Calculations on an O atom (bonded to 1 In and 2 Ga; 2.86 Å from the defect) at an O vacancy holding two H (charge +2; as one H on metal and a hydroxyl; the missing O was bonded to 1 In, 1 Ga and 1 Zn; nearest metals Ga at 1.6 Å, Zn at 2.0 Å, Zn at 3.0 Å, In at 3.0 Å and In at 3.6 Å) in low-density amorphous InGaZnO<sub>4</sub> (5.24 g/cm³) with r2SCAN (remark: such values missed their lab check; a learned potential made the glass) yield a quadrupole coupling C_Q of ¹⁷O of 5.33 MHz and a field-gradient asymmetry η of 0.57.